| formula | space group | case | theory | remark | result |
|---|---|---|---|---|---|
| wurtzite AlN | - | B_Al–Vac_Al center, charge -3, atom: N with 1 B at 1.50 Å and 2 Al at 1.84 to 1.85 Å, 1.5 Å from the defect | r²SCAN | - | Bader charge of N (ground state) -2.29 e; change in the Bader charge of N (from the perfect crystal) 0.11 e |
| clean NiSi(010) slab (Miller indices referred to the Pnma cell with b shortest) | - | N atom (in C6H18N3Si; bonded to 2 C and Si; N-C 1.47 to 1.48 Å, N-Si 1.79 Å) of reacted SiH(NMe2)3 (split into C6H18N3Si (on Si) and H (on Ni)), surface coverage 0.89 nm⁻² | r2SCAN on r2SCAN+rVV10 geometries | the thin slab distorts; the surface is metastable, as it has a lower form; other products may be lower | Bader charge of N (ground state) -1.48 e; Bader charge of N (with the core hole, counting its charge) -1.31 e; adsorbate's gain of Bader electrons with the core hole (which overstates the charge transfer) 0.62 |
| bare TiN(100) | - | N atom (in C6H18HfN3; bonded to 2 C and Hf) of the adsorbed product of the step Hf(NMe2)4 → Hf(NMe2)3* + NMe2*, coverage 0.86 per nm² | r2SCAN on r2SCAN+rVV10 geometries | the program warned about the relaxation's electronic state; the product may have lower forms | Bader charge of N (ground state) -1.32 e |
| clean (10-10) surface of β-Si3N4 | - | surface N atom (bonded to H and 2 Si; 0.1 Å below the adsorbate-free surface's top heavy atom) beside reacted HF (split into F (on Si) and H (on N)), surface coverage 0.76 nm⁻² | r2SCAN on r2SCAN+rVV10 geometries | other products may be lower | Bader charge of N (ground state) -1.98 e; Bader charge of N (with the core hole, counting its charge) -1.58 e |
| Ru(0001), with a quarter layer of O in hcp hollows (2×2) | - | N atom (in C6H18N3Si; bonded to 2 C and Si; one of 3 alike) of reacted SiH(NMe2)3 (split into C6H18N3Si (on O) and H (on Ru)), coverage 0.99 per nm² | r2SCAN on r2SCAN+rVV10 geometries | other products may be lower; the hole is probably overscreened in this small cell | Bader charge of N (with the core hole, counting its charge) -1.34 e; adsorbate's gain of Bader electrons with the core hole (which overstates the charge transfer) 0.40 |
| monoclinic HfO2 | - | H_i–N_i center, charge +2, atom: N with 1 H at 1.03 Å, 2 O at 1.44 to 1.45 Å and 3 Hf at 2.45 to 2.93 Å, part of the defect | r²SCAN | - | Bader charge of N (ground state) -0.17 e |
| TaN(001)/amorphous HfO2/TaN(001) | - | N atom (bonded to 6 Ta at 2.15 to 2.40 Å; 4.4 Å into the electrode from the electrode's outer plane) in a stack | r²SCAN | one small model of the interface | Bader charge of N (ground state) -1.81 e |
| wurtzite GaN | P63mc, No. 186 | As_N–Ga_i center, charge +3, atom: N with 5 Ga at 1.98 to 2.11 Å, 2.0 Å from the defect | r²SCAN | - | Bader charge of N (ground state) -1.63 e; change in the Bader charge of N (from the perfect crystal) -0.02 e |
| non-crystalline InGaZnO4 carrying 6.9 OH per nm² of surface | - | N atom (bonded to 2 C and Zr; accepting an H bond from O; one of 3 alike) of intact adsorbed Zr(NMe2)4, surface coverage 0.86 nm⁻² | r2SCAN on r2SCAN+rVV10 geometries | one small patch, and a learned potential made the glass; the surface is metastable, as it has a lower form; at best metastable, as a reacted form is lower | Bader charge of N (ground state) -1.29 e; Bader charge of N (with the core hole, counting its charge) -1.21 e; adsorbate's gain of Bader electrons with the core hole (which overstates the charge transfer) 0.16; range of the initial-state N 1s shifts over the like atoms (highest less lowest) 0.46 eV |
| adsorbate-free Rh(111) | - | N atom (in C6H14NSi; bonded to 2 C and Si) of reacted SiH3(NiPr2) (split into C6H14NSi (on Rh) and 3 × H (on Rh)), surface coverage 1.01 nm⁻² | r2SCAN on r2SCAN+rVV10 geometries | other products may be lower | Bader charge of N (ground state) -1.57 e; Bader charge of N (with the core hole, counting its charge) -1.35 e; adsorbate's gain of Bader electrons with the core hole (which overstates the charge transfer) 0.77 |
| clean, distorted cubic TaN(100) surface | - | surface N atom (bonded to 5 Ta, and to Hf of the adsorbate; 0.5 Å below the adsorbate-free surface's top heavy atom) beside intact adsorbed HfCl4, surface coverage 0.65 nm⁻² | r2SCAN on r2SCAN+rVV10 geometries | the thin slab distorts; the surface is metastable, as it has a lower form | Bader charge of N (ground state) -1.82 e; Bader charge of N (with the core hole, counting its charge) -1.49 e |
| dried amorphous SiO2 surface with strained, exposed Si and a free OH density of 1.4 nm⁻² | - | N atom (bonded to 2 N) of intact adsorbed benzotriazole, surface coverage 0.69 nm⁻² | r2SCAN on r2SCAN+rVV10 geometries | one small patch, and a learned potential made the glass; the surface is metastable, as it has a lower form; less sure, as electrons probably drifted into a level that the hole pulls down | Bader charge of N (with the core hole, counting its charge) -0.33 e; adsorbate's gain of Bader electrons with the core hole (which overstates the charge transfer) 0.17 |
| (110) surface of molybdenum with a 2×1 superstructure of oxygen in threefold hollows at half-monolayer coverage | - | N atom (bonded to 2 C and Hf, and to Mo of the surface) of intact adsorbed Hf(NMe2)4, surface coverage 0.89 nm⁻² | r2SCAN on r2SCAN+rVV10 geometries | partly dissociated, with a bond stretched by over 18%; at best metastable, as a reacted form is lower | Bader charge of N (ground state) -1.25 e; Bader charge of N (with the core hole, counting its charge) -1.20 e; adsorbate's gain of Bader electrons with the core hole (which overstates the charge transfer) 0.47 |
| adsorbate-free Ir(111) | - | N atom (in C6H18HfN3; bonded to 2 C and Hf) of the adsorbed product of the step Hf(NMe2)4 → Hf(NMe2)3* + NMe2*, surface coverage 0.98 nm⁻² | r2SCAN on r2SCAN+rVV10 geometries | the product may have lower forms | Bader charge of N (ground state) -1.31 e |
| BN | F-43m | Zn on B's site, charge -1 | r²SCAN | - | Bader charge of N (mean over 4 atoms 1.8 Å from the defect's centre) -2.16 e; Bader charge of B (mean over 12 atoms 2.6 Å from the defect's centre) 2.23 e |
| amorphous Si2N2O with 1.7 NH2, 3.4 OH and 3.4 NH per nm² | - | surface N atom (bonded to 2 H, and to C of the adsorbate; accepting an H bond from O; 0.3 Å below the adsorbate-free surface's top heavy atom) beside reacted MeCHO (turned into C2H6NO (with NH2 from the slab, on Si)), coverage 0.85 per nm² | r2SCAN on r2SCAN+rVV10 geometries | one small patch, and a learned potential made the glass; the surface is metastable, as it has a lower form; other products may be lower | Bader charge of N (ground state) -1.19 e; Bader charge of N (with the core hole, counting its charge) -1.25 e |